compound & symmetry & method & remark & formation energy [eV/atom] \\
\hline
Hg₃Mn₃Se₄Te₂ & P3m1 & MACE-MPA-0 (machine-learned potential) & not the ground state & -0.2 \\
Ge₄Te₄SSe₃ & Cm & LDA & doubtful: it includes the strain energy of another functional's geometry & 0.0 \\
SbNSe & P21/c & PBEsol+D3(BJ) & doubtful: it includes the strain energy of another functional's geometry & 0.0 \\
hafnium germanate (HfGeO₄) & C2/m & TM & doubtful: it includes the strain energy of another functional's geometry & -2.6 \\
Au₃Hg₂In₃Te₈ (gold mercury indium telluride) & P4̄ & LDA & doubtful: it includes the strain energy of another functional's geometry & -0.1 \\
intermetallic HfAuZn₂ & F4̄3m & SCAN & - & -0.4 \\
NaBiSn2O6 & R3 & r2SCAN+D3(BJ)-ATM & - & -1.7 \\
Cu3InC & Pm-3m & SevenNet-l3i5 (machine-learned potential) & - & 0.4 \\